DFT results

- AgAl3 (space group P4/nmm), (100) face, film thickness 5.7 Å: r2SCAN+D4 calculated band gap 0.00 eV
- LiNaPb2BrCl5 (space group P1): DFT (r2SCAN) volume per atom 27.2 A^3/atom
- InAl2As3 (space group Cc), (010) face, film thickness 6.2 Å: AM05 (remark: doubtful: it includes the strain energy of another functional's geometry) surface energy 0.69 J m⁻²
- Pd2CuSn (space group P4/mmm), Ga substituting for Sn, 1 in 8: DFT-PBEsol density of states within about 0.4 eV of the Fermi energy 0.441 states/eV per atom
- CsCdAs, (100) surface slab, approximately 9 Å thick, indexed in the ordered unit cell, with Bi on the outermost As sites: hybrid DFT (HSE06) electron affinity 2.40 eV
- Sc2RuSn (space group P4/mmm), (110) face, film thickness 4.5 Å: r2SCAN+SOC density of states within about 0.2 eV of the Fermi energy 0.693 states/eV per atom
- Pt2B (space group Fddd), (010) face, film thickness 8.6 Å: hybrid DFT (HSE06) (remark: doubtful: it includes the strain energy of another functional's geometry) surface energy 1.52 J m⁻²
- Sc5AsSe5 (space group C2/m), (010) face, film thickness 8.1 Å: DFT (r2SCAN) average nearest-neighbor distance 2.636 angstrom, film thickness (nucleus to nucleus) 6.208 angstrom, closest atom–atom distance 2.554 angstrom
- Ti3Pt2NiSi3 (space group P3m1), Au substituting for Pt (site 1 of 2), 1 in 8: DFT (r2SCAN) lattice parameter a 4.083 angstrom, c 10.02 angstrom, average nearest-neighbor distance at the 8-coordinate dopant site 2.571 angstrom, lattice volume change on a per-atom basis 0.459 %
- HfTa2Cr8Al (space group P3m1): hybrid DFT (HSE06) density of states within about 0.4 eV of the Fermi energy 0.482 states/eV per atom
- La2NiN2 (space group I4/mmm), O_{N}, 1 of 10 replaced: PBEsol+DMFT largest screened d-shell local moment in the paramagnetic phase 0.013 Bohr magnetons, highest instantaneous on-site magnetic moment of the d electrons 0.897 Bohr magnetons
- Ca3SiO (space group Imma), S_{O}, 8.33% S doping: DFT-PBEsol calculated E_LUMO − E_HOMO 0.127 eV
- NbWMoCo5 (space group Amm2), Mo_{W}^{0}, 32-atom simulation cell: hybrid DFT (HSE06) density of states within about 0.4 eV of the Fermi energy 0.458 states/eV per atom, spin polarization ratio near the Fermi energy 2.11 %, total magnetic moment per cell 26.06 Bohr magnetons, highest spin magnetic moment among all atomic sites 1.875 Bohr magnetons
- BaAgP (space group P63/mmc): DFT (r2SCAN) ΔH_f -0.89 eV atom⁻¹
- Sr2Ga2Ge (space group C2/m): DFT-PBEsol density of states within about 0.2 eV of the Fermi energy 0.383 states/eV per atom
- Cs2AgCl (space group Cmcm), (001) surface, 9.8 Å film: AM05 (remark: doubtful: it includes the strain energy of another functional's geometry) surface energy 0.23 J m⁻²